DFT results

With ωB97M-V/C-PCM//B3LYP-D4, we obtain for the aqueous oxidation of the Si-H bond of Si-H on the dimer of a nine-atom cage cut from Si(100) and capped with H (a cluster model of silicon) by ClO⁻ (3 additional explicit water molecules, 1 M etchant, stepwise oxidation) (remark: this method missed its lab check; only the oxidant's O transfer was searched, and its Cl transfer may be much faster) a Gibbs energy of activation at 25 °C taken as the largest increase from the reactants or any preceding minimum of 87.9 kJ mol⁻¹ and a log10 of the pseudo-first-order Eyring rate constant per bond in s⁻¹ at 25 °C and 1 mol/L etchant of -2.6.

With r2SCAN-D4/SMD//B3LYP-D4, we obtain for the aqueous cleavage of the Si-H bond of Si(OSiH3)3-H (a cluster model of silicon's native oxide) by water (helped by ethylenediamine) (3 extra explicit H2O, [etchant] = 1 M, associative pathway) (remark: this method missed its lab check) a Gibbs energy of activation at 25 °C taken as the largest increase from the reactants or any preceding minimum of 53.6 kJ mol⁻¹ and a log10 of the pseudo-first-order Eyring rate constant per bond in s⁻¹ at 25 °C and 1 mol/L etchant of 3.4.

With PBE0-D3(BJ)/SMD//B3LYP-D4, we obtain for the reaction of HF with Si(OH)₃–OSi(OH)₃ (model compound for SiO₂) that cleaves the Si–O linkage in aqueous solution (4 extra explicit H2O, [etchant] = 1 M, associative pathway) (remark: this method missed its lab check) a Gibbs energy of activation at 25 °C taken as the largest increase from the reactants or any preceding minimum of 54.3 kJ mol⁻¹ and a log10 of the pseudo-first-order Eyring rate constant per bond in s⁻¹ at 25 °C and 1 mol/L etchant of 3.3.

With ωB97M-V/SMD//B3LYP-D4, we obtain for HF-induced cleavage of the Si-C bond of SiF₃-CH₂OH in water (cluster model of an as-deposited or plasma-treated low-k film) (1 M etchant, 3 more waters treated explicitly, associative channel, distinct from the lowest-lying path found) (remark: this method missed its lab check) a Gibbs energy of activation at 25 °C taken as the largest increase from the reactants or any preceding minimum of 128.6 kJ mol⁻¹.